Calculated properties

* tetragonal NaMg4 (I4/m): r²SCAN density 1.63 g/cm³, energy above competing phases 89 meV/atom, cohesive energy 1.49 eV/atom, states at Fermi level 0.43 per eV per atom
* ScGa3O6 (R-3m): r²SCAN volume 11 Å³/atom
* Y2MgS4 (I-4m2), (112) surface: r2SCAN+rVV10 surface energy 0.9 J/m2
* CoZn2Si (P21): r²SCAN (remark: the magnetic order is undecided) net moment 0.1 μB/atom
* monoclinic Cs4WS5 (P21/m): r²SCAN volume 42 Å³/atom
* orthorhombic TaFeAl2 (Cmcm): r²SCAN energy of formation -0.1 eV/atom
* monoclinic Bi2VO4 (P21/c): r2SCAN+U+rVV10 (remark: the magnetic order is undecided) largest atomic moment 1.48 μB, magnetisation 0.00 T, size of the spin polarisation at Fermi level 0.00 %, lead of parallel spins over the best other order -1 meV per magnetic atom
* La2CoSb3 (P21/m): r2SCAN+rVV10 volume 28 Å³/atom